According to r²SCAN+rVV10, a Cl atom (bonded to Al; accepting 2 H bonds from O) of intact adsorbed AlMe2Cl on hydroxylated (111) surface of MgO with a bridging OH coverage of 13.1 nm⁻² (coverage 1.09 per nm²) has a chlorine–aluminum bond length of 2.23 Å, a shortest H-bond length H···A (accepted from O) of 2.39 Å and a Δz above the uppermost heavy atom of the adsorbate-free surface of 2.9 Å.
According to rev-vdW-DF2, an ordered monolayer of the alcohol C4H10O (R-OH → RO* + ½ H2, R = butyl) on pristine (110) facet of W (3.54 molecules per nm², 1 per cell) has a number of gauche defects in the tails of 0 per cell, an average number of molecule–surface bonds of 3 per molecule and an average length of the bonds between the molecule's oxygen and surface tungsten of 2.21 Å.
At the HSE06 hybrid DFT level, Ga_C in 4H-SiC (4H polytype, hexagonal (h) C site, charge -1) shows an on-site force constant of Ga along the softest direction of 24.9 eV/Å², an intermediate principal value of the onsite force-constant tensor Φ_ii of the gallium atom of 26.2 eV/Å² and an on-site IFC of Ga (stiffest axis) of 26.2 eV/Å².
At the ωB97M-V//r²SCAN+rVV10 level, the reaction [C4H9S]* + Ru(tmm)(CO)3 → [C4H9S]Ru(tmm)(CO)2* + CO (Ru(tmm)(CO)3 = tricarbonyl(trimethylenemethane)ruthenium) at a full inhibitor layer of butanethiol (bound by BuSH + OH* → C4H9S* + H2O; 3.0 per nm²) on hydroxylated m-ZrO2(-111) slab carrying 4.5 bridging OH per nm² (1.33 nm² cell) (remark: not checked against measurements) shows a reaction energy to the adsorbed products, relative to the separated reactants of -0.17 eV and a reaction energy between isolated reactants and isolated products of 0.01 eV.